Simulation summary

Zr₂NbMo₅ (C2/m, #12) by r²SCAN → mean distance from the Zr site to its 14 nearest neighbours 3.002 Å